First-principles data

Q: What does PET-MAD-S 1.6+D3(BJ) (machine-learned potential) give for Hf3S4Se2 (P-3m1) (P-3m1 order with 33% unlike pairs)?
A: The elastic constant C44 is 8.32 GPa.